compound  system  functional  remark  result
the reaction BHCl2* → BCl2* + H* on Co(0001)  -  harmonic transition-state theory on RPBE//rev-vdW-DF2  -  log10(k<sub>f</sub>/s⁻¹) at 200 °C 11.6; log10(k<sub>f</sub>/s⁻¹) at 300 °C 12.0; log10(k<sub>f</sub>/s⁻¹) at 400 °C 12.3; log10(k<sub>rev</sub>/s⁻¹) at 300 °C, per site at unit coverages 12.4; reactive sticking coefficient at 300 °C (log10) -0.5
the reaction Ni(iPr-dad)2* → Ni(iPr-dad)* + iPr-dad* on Ni-terminated δ-Ni2Si(100) (axes b < a < c)  iPr-dad: 1,4-diisopropyl-1,4-diazabutadiene  harmonic transition-state theory on optB88-vdW//rev-vdW-DF2  the same calculation in rev-vdW-DF2 missed its lab check on barriers  log10(k<sub>f</sub>/s⁻¹) at 200 °C 2.0; log10(k<sub>f</sub>/s⁻¹) at 300 °C 3.9; log10(k<sub>f</sub>/s⁻¹) at 400 °C 5.2; log10(k<sub>rev</sub>/s⁻¹) at 300 °C, per site at unit coverages -13.7; reactive sticking coefficient at 300 °C (log10) 0.0
H transfer from H<sub>2</sub>O<sub>2</sub>* to iPr-amd* to form HiPr-amd* and OOH* on Cu(111)  HiPr-amd: N,N'-diisopropylacetamidine, iPr-amd: N,N'-diisopropylacetamidinate  harmonic transition-state theory on RPBE//rev-vdW-DF2  -  log10 of the forward rate constant in s⁻¹ at 200 °C, per site at unit coverages 6.0; log10 of the forward rate constant in s⁻¹ at 300 °C, per site at unit coverages 6.8; log10 of the forward rate constant in s⁻¹ at 400 °C, per site at unit coverages 7.4; log10(k<sub>rev</sub>/s⁻¹) at 300 °C, per site at unit coverages 5.3
the reaction (EtCp)* → cyclo[C(CHCH3)CHCHCHCH]* + H* on Ru/Si-terminated CsCl-type RuSi(110)  -  harmonic transition-state theory on rev-vdW-DF2  this method missed its lab check on barriers  log10(k<sub>f</sub>/s⁻¹) at 200 °C 8.9; log10(k<sub>f</sub>/s⁻¹) at 300 °C 9.7; log10(k<sub>f</sub>/s⁻¹) at 400 °C 10.3; log10(k<sub>rev</sub>/s⁻¹) at 300 °C, per site at unit coverages 10.2
dissociation of adsorbed H<sub>2</sub>O into adsorbed OH and H on F-precovered Mo(110) (10.7 F atoms per nm²)  1.12 nm² surface supercell  harmonic transition-state theory on rev-vdW-DF2  this method missed its lab check on clean surfaces' barriers; the layer has a lower arrangement that the search missed; the barrier may be too high, as the path starts above the reactants' lowest state  log10(k<sub>f</sub>/s⁻¹) at 200 °C 5.5; log10(k<sub>f</sub>/s⁻¹) at 300 °C 6.9; log10(k<sub>f</sub>/s⁻¹) at 400 °C 7.8; log10(k<sub>rev</sub>/s⁻¹) at 300 °C, per site at unit coverages -2.2
the reaction MoCl5* + SiI3* → MoCl4* + SiClI3* on Si-terminated Mo3Si(110)  -  harmonic transition-state theory on rev-vdW-DF2  this method missed its lab check on barriers  log10 of the forward rate constant in s⁻¹ at 200 °C, per site at unit coverages 4.4; log10 of the forward rate constant in s⁻¹ at 300 °C, per site at unit coverages 5.8; log10 of the forward rate constant in s⁻¹ at 400 °C, per site at unit coverages 6.9; log10(k<sub>rev</sub>/s⁻¹) at 300 °C, per site at unit coverages 4.0
the reaction TaI5* + AlCl3* → AlCl3I* + TaI4* on Al-terminated Al3Ta(110)  -  harmonic transition-state theory on RPBE//rev-vdW-DF2  close to its periodic image, so may depend on the cell's size; further bonds break past the saddle  log10 of the forward rate constant in s⁻¹ at 200 °C, per site at unit coverages 1.9; log10 of the forward rate constant in s⁻¹ at 300 °C, per site at unit coverages 3.6; log10 of the forward rate constant in s⁻¹ at 400 °C, per site at unit coverages 4.9; log10(k<sub>rev</sub>/s⁻¹) at 300 °C, per site at unit coverages -1.3
the reaction BHCl2* → BCl2* + H* on Rh(211)  -  harmonic transition-state theory on rev-vdW-DF2  this method missed its lab check on barriers  log10(k<sub>f</sub>/s⁻¹) at 200 °C 12.3; log10(k<sub>f</sub>/s⁻¹) at 300 °C 12.6; log10(k<sub>f</sub>/s⁻¹) at 400 °C 12.7; log10(k<sub>rev</sub>/s⁻¹) at 300 °C, per site at unit coverages 9.5; reactive sticking coefficient at 300 °C (log10) 0.0
COH(ads) → CO(ads) + H(ads) on Al-terminated θ-phase CuAl<sub>2</sub>(001)  -  harmonic transition-state theory on optB88-vdW//rev-vdW-DF2  the same calculation in rev-vdW-DF2 missed its lab check on barriers  log10(k<sub>f</sub>/s⁻¹) at 200 °C 3.9; log10(k<sub>f</sub>/s⁻¹) at 300 °C 5.4; log10(k<sub>f</sub>/s⁻¹) at 400 °C 6.4; log10(k<sub>rev</sub>/s⁻¹) at 300 °C, per site at unit coverages 2.1
reaction W(OH)* → W* + OH* on Si-terminated tetragonal WSi<sub>2</sub>(112)  -  harmonic transition-state theory on r²SCAN+rVV10//rev-vdW-DF2  the same calculation in rev-vdW-DF2 missed its lab check on barriers  log10(k<sub>f</sub>/s⁻¹) at 200 °C -9.0; log10(k<sub>f</sub>/s⁻¹) at 300 °C -5.3; log10(k<sub>f</sub>/s⁻¹) at 400 °C -2.6; log10(k<sub>rev</sub>/s⁻¹) at 300 °C, per site at unit coverages 0.9
decomposition CH<sub>3</sub>CH(CH<sub>3</sub>)O* → CH<sub>3</sub>CHCH<sub>3</sub>* + O* over Al-terminated γ-TiAl(110)  -  harmonic transition-state theory on optB88-vdW//rev-vdW-DF2  the same calculation in rev-vdW-DF2 missed its lab check on barriers  log10(k<sub>f</sub>/s⁻¹) at 200 °C 5.3; log10(k<sub>f</sub>/s⁻¹) at 300 °C 6.7; log10(k<sub>f</sub>/s⁻¹) at 400 °C 7.8; log10(k<sub>rev</sub>/s⁻¹) at 300 °C, per site at unit coverages -2.5
reaction Sc(Me-amd)2* + H* → Sc(Me-amd)* + HMe-amd* on Al/Sc-terminated Al3Sc(111)  HMe-amd: N,N'-dimethylacetamidine, Me-amd: N,N'-dimethylacetamidinate  harmonic transition-state theory on RPBE//rev-vdW-DF2  -  log10 of the forward rate constant in s⁻¹ at 200 °C, per site at unit coverages -11.9; log10 of the forward rate constant in s⁻¹ at 300 °C, per site at unit coverages -7.6; log10 of the forward rate constant in s⁻¹ at 400 °C, per site at unit coverages -4.6; log10(k<sub>rev</sub>/s⁻¹) at 300 °C, per site at unit coverages 6.6
the reaction OSiO* → SiO* + O* on Si-terminated IrSi(011) (axes b < a < c)  -  harmonic transition-state theory on optB88-vdW//rev-vdW-DF2  the same calculation in rev-vdW-DF2 missed its lab check on barriers  log10(k<sub>f</sub>/s⁻¹) at 200 °C 0.1; log10(k<sub>f</sub>/s⁻¹) at 300 °C 2.5; log10(k<sub>f</sub>/s⁻¹) at 400 °C 4.1; log10(k<sub>rev</sub>/s⁻¹) at 300 °C, per site at unit coverages 12.5
the reaction cyclo[C(CC)CCCHCHCH]* → cyclo[CCCCHCHCH]* + C2* on Ru(10-15)  -  harmonic transition-state theory on r²SCAN+rVV10//rev-vdW-DF2  the same calculation in rev-vdW-DF2 missed its lab check on barriers  log10(k<sub>f</sub>/s⁻¹) at 200 °C -1.4; log10(k<sub>f</sub>/s⁻¹) at 300 °C 1.2; log10(k<sub>f</sub>/s⁻¹) at 400 °C 3.1; log10(k<sub>rev</sub>/s⁻¹) at 300 °C, per site at unit coverages 0.4
the reaction HCl* + O* → OH* + Cl* on Si-terminated NbSi2(10-12)  -  harmonic transition-state theory on r²SCAN+rVV10//rev-vdW-DF2  the same calculation in rev-vdW-DF2 missed its lab check on barriers; the surface itself rearranges  log10 of the forward rate constant in s⁻¹ at 200 °C, per site at unit coverages 10.6; log10 of the forward rate constant in s⁻¹ at 300 °C, per site at unit coverages 10.7; log10 of the forward rate constant in s⁻¹ at 400 °C, per site at unit coverages 10.8; log10(k<sub>rev</sub>/s⁻¹) at 300 °C, per site at unit coverages 2.4
dissociation step Mo(HI)(NH)(ad) → Mo(NH)(ad) + HI(ad) on β-Mo<sub>2</sub>N(001) with mixed Mo/N termination  -  harmonic transition-state theory on r²SCAN+rVV10//rev-vdW-DF2  the same calculation in rev-vdW-DF2 missed its lab check on barriers  log10(k<sub>f</sub>/s⁻¹) at 200 °C 8.5; log10(k<sub>f</sub>/s⁻¹) at 300 °C 9.3; log10(k<sub>f</sub>/s⁻¹) at 400 °C 9.8
decomposition of adsorbed COOH to adsorbed CO and adsorbed OH on Ni/Si-terminated NiSi(111)  -  harmonic transition-state theory on RPBE//rev-vdW-DF2  -  log10(k<sub>f</sub>/s⁻¹) at 200 °C 8.5; log10(k<sub>f</sub>/s⁻¹) at 300 °C 9.4; log10(k<sub>f</sub>/s⁻¹) at 400 °C 10.0; log10(k<sub>rev</sub>/s⁻¹) at 300 °C, per site at unit coverages -0.4
CHCH(O)CHCHC(a) → CCHCHCHO(a) + CH(a) on the tungsten (110) surface  -  harmonic transition-state theory on r²SCAN+rVV10//rev-vdW-DF2  the same calculation in rev-vdW-DF2 missed its lab check on barriers  log10(k<sub>f</sub>/s⁻¹) at 200 °C 9.9; log10(k<sub>f</sub>/s⁻¹) at 300 °C 10.5; log10(k<sub>f</sub>/s⁻¹) at 400 °C 11.0; log10(k<sub>rev</sub>/s⁻¹) at 300 °C, per site at unit coverages -0.7
Ir(CH<sub>2</sub>CHCH<sub>2</sub>)<sub>2</sub>* + O* → Ir(CH<sub>2</sub>CHCH<sub>2</sub>)(CH<sub>2</sub>CCH<sub>2</sub>)* + OH* on Ir(111)  -  harmonic transition-state theory on r²SCAN+rVV10//rev-vdW-DF2  the same calculation in rev-vdW-DF2 missed its lab check on barriers; the barrier may be far too high, as the path may not begin at the reactant's lowest pose  log10 of the forward rate constant in s⁻¹ at 200 °C, per site at unit coverages -2.3; log10 of the forward rate constant in s⁻¹ at 300 °C, per site at unit coverages 0.4; log10 of the forward rate constant in s⁻¹ at 400 °C, per site at unit coverages 2.4; log10(k<sub>rev</sub>/s⁻¹) at 300 °C, per site at unit coverages -0.2
AlH(CH<sub>3</sub>)* → AlH* + CH<sub>3</sub>* on Al-terminated RuAl(100)  -  harmonic transition-state theory on rev-vdW-DF2  this method missed its lab check on barriers  log10(k<sub>f</sub>/s⁻¹) at 200 °C 8.2; log10(k<sub>f</sub>/s⁻¹) at 300 °C 9.0; log10(k<sub>f</sub>/s⁻¹) at 400 °C 9.5; log10(k<sub>rev</sub>/s⁻¹) at 300 °C, per site at unit coverages 9.5
C<sub>2</sub>H<sub>5</sub>* → CH<sub>3</sub>CH* + H* on the Si-terminated C54-TiSi<sub>2</sub>(111) surface  -  harmonic transition-state theory on optB88-vdW//rev-vdW-DF2  the same calculation in rev-vdW-DF2 missed its lab check on barriers  log10(k<sub>f</sub>/s⁻¹) at 200 °C 4.4; log10(k<sub>f</sub>/s⁻¹) at 300 °C 5.8; log10(k<sub>f</sub>/s⁻¹) at 400 °C 6.9; log10(k<sub>rev</sub>/s⁻¹) at 300 °C, per site at unit coverages 8.8
SiH<sub>3</sub>F_ads → SiH<sub>3</sub>_ads + F_ads on silicon-terminated CoSi<sub>2</sub>(111)  -  harmonic transition-state theory on optB88-vdW//rev-vdW-DF2  the same calculation in rev-vdW-DF2 missed its lab check on barriers  log10(k<sub>f</sub>/s⁻¹) at 200 °C 3.2; log10(k<sub>f</sub>/s⁻¹) at 300 °C 4.7; log10(k<sub>f</sub>/s⁻¹) at 400 °C 5.8; log10(k<sub>rev</sub>/s⁻¹) at 300 °C, per site at unit coverages 1.3; reactive sticking coefficient at 300 °C (log10) -7.6
the reaction cyclo[C(CH2CH3)(SiCl3)CHCHCHCH]* → cyclo[C(CH2CH3)(SiCl2)CHCHCHCH]* + Cl* on Si-terminated NiSi2(111)  -  harmonic transition-state theory on rev-vdW-DF2  this method missed its lab check on barriers  log10(k<sub>f</sub>/s⁻¹) at 200 °C 0.1; log10(k<sub>f</sub>/s⁻¹) at 300 °C 2.5; log10(k<sub>f</sub>/s⁻¹) at 400 °C 4.1; log10(k<sub>rev</sub>/s⁻¹) at 300 °C, per site at unit coverages -5.2; reactive sticking coefficient at 300 °C (log10) -8.9
reaction CN* → C* + N* on Si-terminated ZrSi2(021) (axes c < a < b)  -  harmonic transition-state theory on rev-vdW-DF2  this method missed its lab check on barriers  log10(k<sub>f</sub>/s⁻¹) at 200 °C -3.6; log10(k<sub>f</sub>/s⁻¹) at 300 °C -0.8; log10(k<sub>f</sub>/s⁻¹) at 400 °C 1.2; log10(k<sub>rev</sub>/s⁻¹) at 300 °C, per site at unit coverages -8.4
SiHCH2CHCH2_ad → SiCH2CHCH2_ad + H_ad on RhSi(011) (MnP-type, Si-terminated, axes b < a < c)  -  harmonic transition-state theory on rev-vdW-DF2  this method missed its lab check on barriers; the saddle has no imaginary mode on a rigid slab  log10(k<sub>f</sub>/s⁻¹) at 200 °C 9.2; log10(k<sub>f</sub>/s⁻¹) at 300 °C 10.0; log10(k<sub>f</sub>/s⁻¹) at 400 °C 10.6; log10(k<sub>rev</sub>/s⁻¹) at 300 °C, per site at unit coverages 9.5
reaction TiCpCl2* + AlH3Cl* → TiHCpCl2* + AlH2Cl* on Al-terminated Al3Ti(110)  -  harmonic transition-state theory on rev-vdW-DF2  this method missed its lab check on barriers; only an estimate, as no saddle converged  log10 of the forward rate constant in s⁻¹ at 200 °C, per site at unit coverages 10.1; log10 of the forward rate constant in s⁻¹ at 300 °C, per site at unit coverages 10.7; log10 of the forward rate constant in s⁻¹ at 400 °C, per site at unit coverages 11.0; log10(k<sub>rev</sub>/s⁻¹) at 300 °C, per site at unit coverages 9.0
OH* → H* + O* on Al/Ir-terminated IrAl(110)  -  harmonic transition-state theory on optB88-vdW//rev-vdW-DF2  the same calculation in rev-vdW-DF2 missed its lab check on barriers  log10(k<sub>f</sub>/s⁻¹) at 200 °C 5.0; log10(k<sub>f</sub>/s⁻¹) at 300 °C 6.4; log10(k<sub>f</sub>/s⁻¹) at 400 °C 7.4; log10(k<sub>rev</sub>/s⁻¹) at 300 °C, per site at unit coverages 1.4
the reaction Co(C2H5)Cl* → Co(C2H4)Cl* + H* on Al/Co-terminated CoAl(110)  -  harmonic transition-state theory on rev-vdW-DF2  this method missed its lab check on barriers; the program warned about an electronic state; the barrier may be too low, as DFT didn't follow the whole path  log10(k<sub>f</sub>/s⁻¹) at 200 °C 7.8; log10(k<sub>f</sub>/s⁻¹) at 300 °C 8.4; log10(k<sub>f</sub>/s⁻¹) at 400 °C 8.8; log10(k<sub>rev</sub>/s⁻¹) at 300 °C, per site at unit coverages 3.2
the reaction CH3C* → CH2C* + H* on Si/Ti-terminated Ti5Si3(0001)  -  harmonic transition-state theory on r²SCAN+rVV10//rev-vdW-DF2  the same calculation in rev-vdW-DF2 missed its lab check on barriers; run without spin, with rev-vdW-DF2's change with spin added; the program warned about an electronic state; the barrier may be too low, as DFT didn't follow the whole path  log10(k<sub>f</sub>/s⁻¹) at 200 °C 5.3; log10(k<sub>f</sub>/s⁻¹) at 300 °C 6.6; log10(k<sub>f</sub>/s⁻¹) at 400 °C 7.6; log10(k<sub>rev</sub>/s⁻¹) at 300 °C, per site at unit coverages -1.4
CH<sub>3</sub>NH(a) → CH<sub>2</sub>NH(a) + H(a) on TiN(100)-N/Ti  -  harmonic transition-state theory on r²SCAN+rVV10//rev-vdW-DF2  the same calculation in rev-vdW-DF2 missed its lab check on barriers  log10(k<sub>f</sub>/s⁻¹) at 200 °C 1.6; log10(k<sub>f</sub>/s⁻¹) at 300 °C 3.4; log10(k<sub>f</sub>/s⁻¹) at 400 °C 4.6; log10(k<sub>rev</sub>/s⁻¹) at 300 °C, per site at unit coverages 12.5
the reaction NH3* + O* → NH2* + OH* on Si-terminated tetragonal MoSi2(112)  -  harmonic transition-state theory on r²SCAN+rVV10//rev-vdW-DF2  the same calculation in rev-vdW-DF2 missed its lab check on barriers; the surface itself rearranges; the barrier may be too low, as DFT didn't follow the whole path; a lower minimum lies just before the saddle  log10 of the forward rate constant in s⁻¹ at 200 °C, per site at unit coverages 11.0; log10 of the forward rate constant in s⁻¹ at 300 °C, per site at unit coverages 11.2; log10 of the forward rate constant in s⁻¹ at 400 °C, per site at unit coverages 11.3
surface reaction SiCl<sub>2</sub>N(CH<sub>3</sub>)<sub>2</sub>* → SiClN(CH<sub>3</sub>)<sub>2</sub>* + Cl* on the Si-terminated PtSi(011) surface (axes b < a < c)  -  harmonic transition-state theory on optB88-vdW//rev-vdW-DF2  the same calculation in rev-vdW-DF2 missed its lab check on barriers  log10(k<sub>f</sub>/s⁻¹) at 200 °C 7.4; log10(k<sub>f</sub>/s⁻¹) at 300 °C 8.4; log10(k<sub>f</sub>/s⁻¹) at 400 °C 9.1; log10(k<sub>rev</sub>/s⁻¹) at 300 °C, per site at unit coverages 5.2